Computed values

formula; space group; system; theory; strain energy E_s [meV atom⁻¹]; ⟨σ_∥⟩ (tension positive) [GPa]
wurtzite ZnO; P6₃mc; biaxially strained by +1.6% in the (101̄0) plane; PET-MAD-S 1.6 (machine-learned potential); 3.654; 3.072